Computed values

* aluminum nitride (AlN), defect pair of a nitrogen self-interstitial and a zirconium substitutional on aluminum, charge 0, atom: N with 1 N at 1.48 Å, 2 Al at 1.78 to 1.91 Å and 1 Zr at 2.08 Å, part of the defect: HSE06 ΔSCF on r2SCAN geometries (remark: such values missed their lab check) binding-energy shift of the N 1s photoemission peak from its position in the defect-free material 0.19 eV